Calculated properties

formula & space group & system & functional & remark & frequency below which phonons contribute 50% of κL [THz] & phonon mean-free-path threshold below which 50% of heat conduction occurs [nm] \\
\hline
4H-SiC & - & Cu_i center, 4H phase at 300 K, 1 × 10^20 cm^-3 of defects with charge +1, in the relaxation time approximation, ignoring scattering by free carriers & PBEsol (partly with r²SCAN force constants) + T-matrix and Boltzmann transport & the same calculation in r2SCAN missed its lab check on dopants that give free carriers; the defect's scattering is probably a little low; from a small supercell, whose images affect the defect strongly & 2.6 & 1200 \\
zinc-blende GaAs & F-43m & H_As center, charge state -2, off-site H (interstitial–vacancy-like), free-carrier scattering neglected, defect concentration 1×10²⁰ cm⁻³, 300 K, RTA & PBEsol (partly with r²SCAN force constants) + T-matrix and Boltzmann transport & the same calculation in r2SCAN missed its lab check on dopants that give free carriers; the defect's scattering is probably a little low; may not be converged in the phonon mesh; from a small supercell, whose images affect the defect strongly; rough, as an atom is too loosely held to be harmonic; rough, as it relaxed to another structure than r2SCAN's; that move may be an artifact of one k-point; rough, as its distortion may be an artifact of one k-point & 1.9 & 29 \\
wurtzite AlN & P63mc & Er_Al center, BTE-RTA at 300 K, neutral defect density of 1e20 cm^-3 & r²SCAN + T-matrix and Boltzmann transport & this method missed its lab check & 7.1 & 47 \\
cubic diamond (C) & - & Cd_C center, charge state +1, 3 unpaired electrons, free-carrier scattering neglected, defect concentration 1 × 10²⁰ cm⁻³, T = 300 K, RTA & HSE06 (partly with r²SCAN force constants) + T-matrix and Boltzmann transport & the same calculation in r2SCAN missed its lab check on dopants that give free carriers; leaves out scattering by the defect's spin or reorientation; from a small supercell, whose images affect the defect strongly & 12 & 190 \\
cubic BAs & F-43m & Se_As center, defect charge +1, conc. 1E20 cm-3, temp. 300 K, relaxation-time approx., w/o free-carrier scattering & HSE06 (partly with r²SCAN force constants) + T-matrix and Boltzmann transport & the same calculation in r2SCAN missed its lab check on dopants that give free carriers & 5.3 & 610 \\
zinc-blende BP & F-43m & Ta_B center, 1E20 defects/cm3 of charge +2, Ta relaxes away from the ideal site, no phonon scattering by carriers, single-mode RTA, 300 K & r²SCAN + T-matrix and Boltzmann transport & this method missed its lab check on dopants that give free carriers & 6.1 & 58 \\
diamond cubic Si & - & Fe_i center, RTA at 300 K, 1×10^20 uncharged defects per cm³, each with 2 unpaired electrons & PBEsol (partly with r²SCAN force constants) + T-matrix and Boltzmann transport & the same calculation in r2SCAN missed its lab check; leaves out scattering by the defect's spin or reorientation; from a small supercell, whose images affect the defect strongly & 1.6 & 1300 \\
α-GaN & - & Ni_i center, charge state +2, 2 unpaired electrons, free-carrier scattering neglected, defect concentration 1 × 10²⁰ cm⁻³, T = 300 K, RTA & HSE06 (partly with r²SCAN force constants) + T-matrix and Boltzmann transport & the same calculation in r2SCAN missed its lab check on dopants that give free carriers; the defect's scattering is probably a little low; leaves out scattering by the defect's spin or reorientation & 2.0 & 1100 \\